Calculated properties

With r2SCAN+rVV10, we obtain for Fd-3m MgCu2(100) on I4/mmm Ca4As2O(001) a closest atomic contact across the interface of 2.43 Å and an interface dipole barrier of 1.58 eV.
Calculations on a WN(10-10) (P-6m2)/Zn2SnO4(010) (Imma) [spinel (110)] junction with r2SCAN+rVV10 yield a closest atomic contact across the interface of 1.78 Å and an interface dipole barrier of 0.83 eV.
Calculations on an YPt2(111) (Fd-3m)/Sb2TeSe2(0001) (R3m) junction with r2SCAN+rVV10 yield a closest atomic contact across the interface of 2.56 Å.
Calculations on a Nb2C(100) (Pnma)/BAsO4(100) (I-4) junction with r2SCAN+rVV10 yield a closest atomic contact across the interface of 1.95 Å and an interface dipole barrier of -2.87 eV.
Calculations on Cmcm YSi(111) on F-43m SiGe(110) with r2SCAN+rVV10 yield a closest atomic contact across the interface of 2.42 Å and an interface dipole barrier of -1.38 eV.
Calculations on a Ni3Si(111) (Pm-3m)/Ta2O5(100) (C2/c) junction with r2SCAN+rVV10 yield a closest atomic contact across the interface of 1.77 Å and an interface dipole barrier of 0.35 eV.
With r2SCAN+rVV10, we obtain for a TaO2(100) (P4_2/mnm)/LaOCl(001) (P4/nmm) junction a closest atomic contact across the interface of 2.46 Å and an interface dipole barrier of 0.51 eV.
Calculations on a Ti3SiC2(0001) (P6_3/mmc)/CaMg2N2(0001) (P-3m1) junction with r2SCAN+rVV10 yield a closest atomic contact across the interface of 2.00 Å and an interface dipole barrier of 3.62 eV.